Calculated properties

Calculations on silicon phosphide (R3m) with HSE12s (remark: doubtful: it includes the strain energy of another functional's geometry) yield a total energy with respect to the R-3m structure of -0.04 meV/atom.
Calculations on 1T-zirconium diselenide (P-3m1) with DFT-LDA (remark: doubtful: it includes the strain energy of another functional's geometry) yield a total energy with respect to the R-3m structure of -15.18 meV/atom.